Simulation summary

r2SCAN predicts that Hf-site Nb adjacent to an interstitial H atom (Nb_{Hf}–H_{i}) in monoclinic hafnium(IV) oxide (P2_1/c, monoclinic) (net spin 0 μB at charge +2 and 1 μB at charge +1, in a metastable form at charge +1) (remark: the pair isn't bound at some charges; such values missed their lab check) has a luminescence band width at 0 K for capture of an electron by the defect with charge +2 of 0.53 eV.